compound  symmetry  case  method  remark  result
VZrHf<sub>5</sub>N<sub>7</sub>  R3m  oxygen-for-nitrogen substitution (site 6 of 7), 14.3% O-doped  DFT-PBEsol  not the ground state; doubtful  average DOS within approximately ±0.4 eV of the Fermi level 0.422 states/eV per atom
Ti<sub>3</sub>YO<sub>6</sub>  R3  -  DFT-PBEsol  -  average DOS within approximately ±0.4 eV of the Fermi level 0.583 states/eV per atom; shear modulus (VRH average) 67.42 GPa; aggregate Young's modulus Y (VRH) 181.8 GPa; highest phonon frequency at q = 0 for the cell used in the calculation 569.9 1/cm; formation energy referenced to the R-3c phases of Ti<sub>2</sub>O<sub>3</sub> and Y<sub>2</sub>O<sub>3</sub> 73.69 meV/atom; ν (Hill average) 0.348
ε-TiO  -  -  DFT-HSE06  -  average DOS within approximately ±0.4 eV of the Fermi level 0.079 states/eV per atom
BiPt<sub>2</sub>Sb  P-6m2  neutral bismuth vacancy defect, 32-atom host supercell  rMS-RPBEl  -  average DOS within approximately ±0.4 eV of the Fermi level 0.506 states/eV per atom